Simulation summary

RPBE//r2SCAN+rVV10 run on Cl-terminated Si(100)-(2×1), one Cl per dimer atom, etch step (*Si)2(*SiCl)GeCl + HCl(g) → (*Si)(*SiCl)GeCl2 + *SiH (HCl breaking the Ge-Si back bond; Ge in place of the reacting Si atom), 1.18 nm² supercell (remark: not checked against measurements) finished: E_ads before reaction (negative = bound) = 0.05 eV, ΔE_rxn (separated reactants → product) = 1.21 eV
ωB97M-V//r2SCAN+rVV10 run on 4H-SiC(0001), otherwise H-terminated, reaction B(CH3)3(g) → B(CH3)2* + CH3* (dissociative adsorption) at two neighbouring top atoms (bare Si and bare Si), 0.98 nm² supercell (remark: not checked against measurements; its electronic state is in doubt) finished: E_ads before reaction (negative = bound) = -1.17 eV, reaction energy ΔE, separated reactants → product = -3.15 eV
HSE06-D3(BJ)//r2SCAN+rVV10 with a ωB97M-V cluster correction run on Ge(100)-(2×1):H, one H per surface dimer atom, reaction Ge-H* + Sn(NMe2)4 → Ge-Sn(NMe2)3* + HNMe2 (ligand exchange on a hydrogen-ended surface), 1.28 nm² supercell (remark: not checked against measurements) finished: E_ads before reaction (negative = bound) = -0.84 eV, ΔE_rxn from the separated reactants to the separated products = -1.47 eV, reaction energy from separated reactants to adsorbed products, before desorption = -1.77 eV, desorption energy E_des (gaseous product) = 0.30 eV
HSE06-D3(BJ)//r2SCAN+rVV10 with a ωB97M-V cluster correction run on hydroxylated (101) face of α-cristobalite (SiO2) bearing 4.9 Q³ silanols per nm², etch step (*O)3TiF + HCl(g) → (*O)2TiClF···*OH (HCl adding across the Ti-O back bond; Ti in place of the reacting Si atom), cell area 1.63 nm² (remark: not checked against measurements) finished: adsorption energy E_ads before reaction (negative = exothermic) = -0.48 eV, ΔE (separated reactants → product) = -0.32 eV
RPBE//r2SCAN+rVV10 run on β-Si3N4(0001) surface with 6.0 NH2 and 6.0 NH groups per nm², etch step (*N)SiF3 + HCOOH(g) → *NH + SiF3(OCHO)(g) (HCOOH breaking the last Si-N back bond; once the site has reacted with 2 HF), 1.50 nm² supercell (remark: not checked against measurements) finished: E_ads before reaction (negative = bound) = -0.17 eV, ΔE_rxn (separated reactants → separated products) = -0.51 eV, reaction energy from the separated reactants to the adsorbed products, before desorption = -0.35 eV, desorption energy of the product molecule = -0.15 eV
HSE06-D3(BJ)//r2SCAN+rVV10 run on unmodified (10-10) surface of B4-type (wurtzite) ZnO, ligand transfer O* + SiF4 → O-SiF3* + F*, which hands F to a top Zn atom (originally bonded to 3 O), 1.34 nm² supercell (remark: not checked against measurements) finished: E_ads before reaction (negative = bound) = -1.92 eV, ΔE_rxn (separated reactants → product) = -1.38 eV
ωB97M-V//r2SCAN+rVV10 with a CCSD(T) cluster correction run on Si0.5Ge0.5(100)-2×1 capped with one H per dimer atom, etch step (*Ge)(*GeH)(*Si)SiH + HF(g) → (*Ge)(*GeH)(*Si)SiF + H2(g) (HF replacing H), one Si at the site coordinated before the step to H at 1.49 Å, Si at 2.36 Å and Ge at 2.40 and 2.45 Å, 1.22 nm² simulation cell (remark: not checked against measurements; one random arrangement of the alloy) finished: E_ads before reaction (negative = bound) = -0.19 eV, ΔE_rxn (separated reactants → separated products) = -0.93 eV, reaction energy from the separated reactants to the adsorbed products, before desorption = -0.99 eV, desorption energy of the product molecule = 0.06 eV
HSE06-D3(BJ)//r2SCAN+rVV10 run on fluorinated m-HfO2(-111), F areal density 18.3 × 10¹⁴ cm⁻², ligand transfer F* + AlCl(CH3)2 → CH3* + AlFCl(CH3), which hands CH3 to a top Hf atom (originally bonded to 5 F and 3 O), 1.31 nm² supercell (remark: not checked against measurements; the starting site has a lower form; the surface is metastable, as it has a lower form) finished: E_ads before reaction (negative = bound) = -1.58 eV
rev-vdW-DF2//r2SCAN+rVV10 run on clean (110) facet of rutile-structured TiO2, etch step SOCl2(g) → Cl (on 1 Ti) + SOCl (on 1 O and 1 Ti) (SOCl2 breaking its S-Cl bond), 1.15 nm² supercell (remark: not checked against measurements; sensitive to the slab's thickness) finished: E_ads before reaction (negative = bound) = -0.84 eV, ΔE_rxn (separated reactants → product) = -1.73 eV
RPBE//r2SCAN+rVV10 run on clean InP (110) facet, reaction Zn(CH3)2(g) → ZnCH3* + CH3* (dissociative adsorption; ZnCH3 goes to the P atom and CH3 to the In atom) at two bonded surface atoms (bare In and bare P), 1.47 nm² supercell (remark: not checked against measurements) finished: E_ads before reaction (negative = bound) = 0.32 eV, reaction energy ΔE, separated reactants → product = -0.36 eV
RPBE//r2SCAN+rVV10 run on LaF3(0001), ligand transfer F* + Hacac → acac* + HF, which hands acac to a top La atom (originally bonded to 9 F), 1.33 nm² supercell (remark: not checked against measurements) finished: E_ads before reaction (negative = bound) = 0.03 eV, reaction energy from the separated reactants to the separated products, in the surface's lowest form found = 0.73 eV